* beta-Si3N4, Si vacancy, charge -1, spin 1/2, about C1 symmetry, nucleus: N with 3 Si at 1.73 to 1.75 Å, 2.85 Å from the atom with the most spin: r2SCAN on HSE06 geometries (remark: in a test radical the isotropic part was over 25% off the all-electron value) isotropic ¹⁴N hyperfine coupling a 3.13 MHz, axial ¹⁴N hyperfine coupling b (A∥ = a + 2b) 1.47 MHz